{"formula": "Si3 Ti5", "sg": "P6_3/mcm", "case": "Vac_Ti-O_i associate, vacancy on the 6g Ti site", "xc": "PBEsol + defect scattering theory", "remark": "not checked against measurements; only the initial slope, as a whole at.% may add far less", "orientationally averaged specific residual resistivity (dilute limit) [μΩ cm per at.%]": 75.0}
{"formula": "monoclinic ZrO2", "sg": "P2_1/c", "case": "Mg_Zr-C_O associate, charge -1, spin 1/2, on the O site with 3 Zr at a mean 2.09 Å, about C1 symmetry, nucleus: O with 4 Zr at 2.05 to 2.28 Å, 2.59 Å from the atom with the most spin", "xc": "r2SCAN on HSE06 geometries", "remark": "this charge is never the stable one", "oxygen-17 quadrupole coupling constant (QCC) [MHz]": -1.07, "∫(ρ↑ − ρ↓) dV over the atom's Voronoi cell [electrons]": 0.021}